Within DFT (r2SCAN), AlTi3N4 in Pm-3m is found to have a resistivity rise at 300 K of 0.42 % per K, a resistivity at 77 K of 2.1 μΩ cm, a resistivity of 8nm wire along best of three axes at 300 K of 29 μΩ cm, a current weighted mean free path at 300 K of 3.7 nm, a Drude lifetime at 300 K of 4.8 fs and an electronic thermal conductivity by Wiedemann Franz at 300 K of 33 W/(m K).

Within DFT (r2SCAN), Hf2Nb2Zn in I4/mmm is found to have a resistivity rise at 300 K of 0.35 % per K, a resistivity at 77 K of 6.3 μΩ cm, a resistivity of 8nm wire along best of three axes at 300 K of 34 μΩ cm, a current weighted mean free path at 300 K of 2.5 nm, a Drude lifetime at 300 K of 5.0 fs and an electronic thermal conductivity by Wiedemann Franz at 300 K of 20 W/(m K).

IrPdB in Fdd2 was studied in DFT (r2SCAN), where its resistivity rise at 300 K equals 0.37 % per K, its resistivity at 77 K equals 6.4 μΩ cm, its resistivity of 8nm wire along best of three axes at 300 K equals 44 μΩ cm, its current weighted mean free path at 300 K equals 5.0 nm, its Drude lifetime at 300 K equals 12 fs and its electronic thermal conductivity by Wiedemann Franz at 300 K equals 20 W/(m K).

BaPd4B in Pnma was studied in DFT (r2SCAN), where its resistivity rise at 300 K equals 0.37 % per K, its resistivity at 77 K equals 4.3 μΩ cm, its resistivity of 8nm wire along best of three axes at 300 K equals 34 μΩ cm, its current weighted mean free path at 300 K equals 13 nm, its Drude lifetime at 300 K equals 25 fs and its electronic thermal conductivity by Wiedemann Franz at 300 K equals 30 W/(m K).

Within DFT (r2SCAN), Ti5C4O in R-3m is found to have a resistivity rise at 300 K of 0.45 % per K, a resistivity at 77 K of 5.1 μΩ cm, a resistivity of 8nm wire along best of three axes at 300 K of 68 μΩ cm, a current weighted mean free path at 300 K of 2.0 nm, a Drude lifetime at 300 K of 4.5 fs and an electronic thermal conductivity by Wiedemann Franz at 300 K of 9.9 W/(m K).

CsCl-type LaTl in Pm-3m was studied in DFT (r2SCAN), where its resistivity rise at 300 K equals 0.34 % per K, its resistivity at 77 K equals 13 μΩ cm, its resistivity of 8nm wire along best of three axes at 300 K equals 89 μΩ cm, its current weighted mean free path at 300 K equals 6.2 nm, its Drude lifetime at 300 K equals 7.0 fs and its electronic thermal conductivity by Wiedemann Franz at 300 K equals 13 W/(m K).

Within DFT (r2SCAN), body-centered cubic magnesium metal is found to have a resistivity rise at 300 K of 0.35 % per K, a resistivity at 77 K of 1.3 μΩ cm, a resistivity of 8nm wire along best of three axes at 300 K of 17 μΩ cm, a current weighted mean free path at 300 K of 16 nm, a Drude lifetime at 300 K of 11 fs and an electronic thermal conductivity by Wiedemann Franz at 300 K of 110 W/(m K).

Within DFT (r2SCAN), TbPd2Sn in Fm-3m is found to have a resistivity rise at 300 K of 0.34 % per K, a resistivity at 77 K of 29 μΩ cm, a resistivity of 8nm wire along best of three axes at 300 K of 140 μΩ cm, a current weighted mean free path at 300 K of 1.9 nm, a Drude lifetime at 300 K of 2.1 fs and an electronic thermal conductivity by Wiedemann Franz at 300 K of 6.3 W/(m K).

Within PBEsol with spin–orbit coupling, hexagonal hafnium diboride is found to have a resistivity rise at 300 K of 0.50 % per K, a resistivity at 77 K of 0.43 μΩ cm, a resistivity of 8nm wire along best of three axes at 300 K of 28 μΩ cm, a current weighted mean free path at 300 K of 47 nm, a Drude lifetime at 300 K of 46 fs and an electronic thermal conductivity by Wiedemann Franz at 300 K of 140 W/(m K).

Within PBEsol with spin–orbit coupling, SrZnSn in P63/mmc is found to have a resistivity rise at 300 K of 0.34 % per K, a resistivity at 77 K of 15 μΩ cm, a current weighted mean free path at 300 K of 22 nm, a Drude lifetime at 300 K of 25 fs, an electronic thermal conductivity by Wiedemann Franz at 300 K of 10 W/(m K) and a plasma energy of 1.6 eV.

Within DFT (r2SCAN), ZrTi3Sb2P2 in P3m1 is found to have a resistivity rise at 300 K of 0.39 % per K, a resistivity at 77 K of 3.8 μΩ cm, a resistivity of 8nm wire along best of three axes at 300 K of 68 μΩ cm, a current weighted mean free path at 300 K of 11 nm, a Drude lifetime at 300 K of 28 fs and an electronic thermal conductivity by Wiedemann Franz at 300 K of 20 W/(m K).

Within PBEsol with spin–orbit coupling, α-Ta2C in P-3m1 is found to have a resistivity rise at 300 K of 0.41 % per K, a resistivity at 77 K of 3.7 μΩ cm, a resistivity of 8nm wire along best of three axes at 300 K of 60 μΩ cm, a current weighted mean free path at 300 K of 15 nm, a Drude lifetime at 300 K of 27 fs and an electronic thermal conductivity by Wiedemann Franz at 300 K of 26 W/(m K).